First-principles data

Within LAK on r2SCAN geometries, an O atom (neighbours Ga at 1.80 Å (which has 3 O), Ga at 1.83 Å (4 O), Zn at 2.00 Å (4 O); 2.49 Å from the defect) at an O vacancy (charge +1; the missing O was bonded to 3 Ga; nearest metals Ga at 1.8 Å, Ga at 2.0 Å, Ga at 2.4 Å, Ga at 2.8 Å and Zn at 3.4 Å) in melt-quenched amorphous InGaZnO₄ (quench rate 3 K/ps) (remark: not checked against measurements; a learned potential made the glass; this form is never the stable one in HSE06) is found to have a ¹⁷O isotropic hfcc of -39.3 MHz, a ¹⁷O hyperfine principal value (smallest in magnitude) of -26.0 MHz, a principal value of A(¹⁷O) with the second-largest magnitude of -26.6 MHz and a ¹⁷O HFC tensor principal value of greatest magnitude of -65.3 MHz.